First-principles data

[PBEsol] Si(100)-(2×1) with the dangling bond of each dimer atom saturated by H, band of the Si-H stretch of SiH bonded to three Si (5 modes per cell) at the reacting site before the step Si-H* + Hf(MeCp)2Me(OMe) → Si-Hf(MeCp)2(OMe)* + CH4, lateral cell size 1.2 nm²: mean harmonic wavenumber weighted by IR intensity = 2097 1/cm
[B3LYP-D4/C-PCM with no outer waters] monocation [Sn(HSO₄)(H₂O)₄]⁺ in water solution, roughly square pyramidal, singlet, ligand bound by 1 sulfuryl O, protonated at sulfuryl O; ligand, in any protonation state: sulfate: bond distance d(O–H) for the H with the most positive atomic charge = 0.974 angstrom, zero-point vibrational energy = 331.3 kJ/mol, CN(Sn) = 5